First-principles data

* a-Si₃N₄ [4.3 NH₂ + 4.3 NH per nm²] in comparison with a-SiO₂ [4.1 OH per nm²], initial uptake of tetrakis(ethylmethylamido)hafnium with no inhibitor, precursor supplied at 10 Pa: transition-state theory on HSE06-D3(BJ)//r2SCAN+rVV10 (no better than guessing on published processes) (remark: r2SCAN+rVV10 missed its lab check on sticking probabilities; first steps on ideal surfaces, not a film's selectivity; one patch of a glass that a learned potential made; the slab has a lower form; this approach missed its lab check on selectivity; uptake on SiO2 may be too high) log10 of the uptake selectivity for Si₃N₄ over SiO₂ (ratio of rates) at 150 °C 0.0, log10 of the uptake selectivity for Si₃N₄ over SiO₂ (ratio of rates) at 250 °C -0.6, log10 of the uptake selectivity for Si₃N₄ over SiO₂ (ratio of rates) at 350 °C -1.8